DFT results

- CrIr7 (Fm-3m, cubic), Pd_Ir (next to 12 Ir), 1 in 28: HSE06 hybrid DFT (remark: doubtful) net spin magnetic moment per cell 7.418 μB
- Ca2MgS3 (P-3m1), Li substituting for Mg, 1 in 4: N12 (remark: doubtful: the moment doesn't fit the electron count, so bands are partly filled on this k-mesh) net spin magnetic moment per cell 0.526 μB, largest atomic spin magnetic moment 0.037 μB
- FeGa3 (P4_2/mnm, tetragonal), Ir_Fe, 1 in 8: r2SCAN+rVV10 (remark: doubtful) net spin magnetic moment per cell 1 μB, largest atomic spin magnetic moment 0.888 μB
- Ti4VN4 (I4/m, tetragonal), Mn_V, 1 in 4: HISS net spin magnetic moment per cell 6.326 μB, largest atomic spin magnetic moment 2.680 μB
- Ga2Al3BN6 (R3, rhombohedral), neutral V_B, 48-atom cell: DFT (PBEsol) net spin magnetic moment per cell 3 μB, largest atomic spin magnetic moment 0.465 μB
- SrMnTeO6 (P312), neutral O vacancy, 27-atom cell: r2SCAN+rVV10 net spin magnetic moment per cell 9 μB, largest atomic spin magnetic moment 2.706 μB
- delafossite CuAlO2 (R-3m), Re substituting for Cu, 1 in 16: DFT (PBEsol) net spin magnetic moment per cell 4 μB, largest atomic spin magnetic moment 1.824 μB
- Hf2SnS3Se3 (P3m1), Al substituting for Sn, 1 in 4: r2SCAN+rVV10 (remark: doubtful: the moment doesn't fit the electron count, so bands are partly filled on this k-mesh) net spin magnetic moment per cell 0.674 μB, largest atomic spin magnetic moment 0.035 μB
- Ca2VN3 (Cmc2_1, orthorhombic), Mo_V, 1 in 6: DFT (PBEsol) net spin magnetic moment per cell 0.997 μB, largest atomic spin magnetic moment 0.182 μB
- HgTe (P3221), Mn substituting for Hg, 1 in 12: DFT (PBEsol) net spin magnetic moment per cell 5 μB, largest atomic spin magnetic moment 4.207 μB
- Ga2S2Se (I4_1md, tetragonal), Hg_Ga, 1 in 12: WC (remark: doubtful: the moment doesn't fit the electron count, so bands are partly filled on this k-mesh) net spin magnetic moment per cell 0.775 μB, largest atomic spin magnetic moment 0.131 μB
- MgMnCo3O8 (C2, monoclinic), neutral Mn_i, 26-atom cell: vdW-DF-C09 net spin magnetic moment per cell 10.94 μB, largest atomic spin magnetic moment 3.484 μB
- BaWN3 (P1, triclinic), neutral V_Ba (site 1 of 2), 30-atom cell: HSE06 hybrid DFT (remark: doubtful: the run may have ended in a false, metastable or unconverged electronic or spin state) net spin magnetic moment per cell 0.000 μB
- ZrTiGe2O8 (Cmm2, orthorhombic), Sb_Ge (site 1 of 2), 1 in 4: DFT-LDA (remark: doubtful) net spin magnetic moment per cell 0.349 μB, largest atomic spin magnetic moment 0.150 μB
- CsHPtF6 (C2, monoclinic), Sb_Pt, 1 in 4: DFT (PBEsol) net spin magnetic moment per cell 1 μB, largest atomic spin magnetic moment 0.267 μB
- gamma-Mg2SiO4, Cd_Si, 25% Cd: DFT (PBEsol) net spin magnetic moment per cell 2 μB, largest atomic spin magnetic moment 0.385 μB